Computed values

[PET-OMat-S (machine-learned potential)] tetragonal Li3BN2 [P42/mnm], under an applied pressure of 5 GPa: lowest optical phonon frequency at Γ (imaginary shown as negative) = 95.14 1/cm
[r²SCAN+D4] triclinic In2P2S2Te3Se3 [P1] (remark: doubtful: it includes the strain energy of another functional's geometry): ΔEf = -0.28 eV per atom